Compound; Case; Theory; Remark; Result
hydroxylated m-HfO₂(1̄11) (2.3 terminal OH nm⁻², 2.3 bridging OH nm⁻²); reaction O-H* + SiH2Me2 → O-SiHMe2* + H2 (first ligand exchange), in-plane supercell area of 1.31 nm²; r2SCAN+rVV10; other bonds change too; "hydrogen-hydrogen distance at the transition state for the bond the reaction forms 0.95 angstrom; saddle-point distance R(Si···O) of the bond formed in the reaction 1.70 angstrom; TS bond length of the scissile O-H bond 1.29 angstrom; TS bond length of the scissile Si-H bond 1.86 angstrom; transition-state ν_imag (lower bound) 734 cm^-1"
otherwise hydrogen-terminated Ge(110) surface; "reaction GeH3* + H* → GeH2* + H2(g) (elimination from an adsorbed fragment; the group's H leaves with the other site's H) at two bonded surface atoms (Ge-GeH3 and Ge-H), A = 1.36 nm² per surface cell"; r2SCAN+rVV10; -; "R(H-H) in the transition-state geometry, new bond 0.81 angstrom; transition-state interatomic distance of the Ge–H bond broken in the reaction, smaller of two values 2.15 angstrom; transition-state interatomic distance of the Ge–H bond broken in the reaction, larger of two values 2.26 angstrom; lower bound on the magnitude of the imaginary frequency at the transition state 177 cm^-1"
GaN(112̄0), otherwise clean; "reaction N2H4(g) + H* → N2H3* + H2(g) (exchange with a surface group; the molecule's H atom bonds to the surface group's H atom, and the rest of the molecule stays on the surface) at a surface Ga atom, in-plane supercell area of 1.14 nm²"; r2SCAN+rVV10; -; "hydrogen-hydrogen distance at the transition state for the bond the reaction forms 0.90 angstrom; TS bond length of the scissile N-H bond 1.63 angstrom; TS bond length of the scissile Ga-H bond 1.95 angstrom; transition-state ν_imag (lower bound) 418 cm^-1"